First-principles data

Formula & Symmetry & Method & Result \\
\hline
Na$_{3}$SbBr$_{6}$ & #148 & r2SCAN+rVV10 & nuclear quadrupole coupling constant (NQCC) of ¹²¹Sb 0.44 mm/s \\
double perovskite NiMnIn$_{2}$O$_{6}$ & - & r2SCAN+U & conduction-band density of states effective mass 1.55 mₑ; minimum energy separation to the next conduction band for states near the CBM 0.18 eV; minimum directional electron effective mass 1.04 mₑ; m*$_{e}$ along the heaviest axis 3.14 mₑ; CB to CB+1 separation ΔE at the CBM k-point 0.51 eV; density of states effective mass of holes m$_{dh}$ 1.46 mₑ \\
sodium lanthanum titanate (NaLaTi$_{2}$O$_{6}$) & #155 & r²SCAN & electronic dielectric constant 5.87; wavenumber of the softest optical phonon -86 cm⁻¹; maximum phonon frequency ω$_{max}$ at Γ (with NAC) 831 cm⁻¹; highest principal index of refraction 2.43; largest principal Born effective charge of Ti 7.03 e \\
Ca$_{5}$P$_{3}$H & #193 & DD-r2SCANH & calculated band gap 1.59 eV \\